{"formula": "bare Mo(110)", "case": "reaction MoOCl4 → MoOCl3* + Cl* at a full inhibitor layer of butylphosphonic acid (bound by BuPO3H2 → PC4H10O3* + ½ H2; 5.9 per nm²), 1.54 nm² cell, gas at 10 Pa", "xc": "transition-state theory on r2SCAN+rVV10", "remark": "not checked against measurements; each molecule is taken to wait as the bound ion; from a constrained structure, not a true saddle; the adsorbed precursor is ionized, so this holds only at about one per cell; with estimated vibrations", "log10 A (s⁻¹), reaction from the adsorbed state, 400 °C": 12.2, "log10 of the forward rate constant from the adsorbed state (s⁻¹) at 400 °C": -40.3}
{"formula": "reaction of surface-bound HfCl2 with one hydrogen adatom to yield HfCl and HCl, both adsorbed, on the Si-terminated (210) face of HfSi (b axis shortest, a axis longest)", "xc": "harmonic transition-state theory on rev-vdW-DF2", "remark": "this method missed its lab check on barriers; freeing the products takes more than this barrier; the saddle is mainly another motion than the bond's breaking; a reactant or product has no intact minimum", "200 °C forward rate constant per site at unit coverages, log10(k/s⁻¹)": -14.7, "300 °C forward rate constant per site at unit coverages, log10(k/s⁻¹)": -9.5, "400 °C forward rate constant per site at unit coverages, log10(k/s⁻¹)": -5.9}